Benchmark for La(SO4)(OH) (P21/c)

### Band gap
| source | value | notes |
|---|---|---|
| r2SCAN | 5.34 eV | calculated |
| HSE06 | 7.26 eV | calculated |
| expt. | 5.18 eV | optical gap, powder, direct-gap Tauc exponent, UV-vis absorption |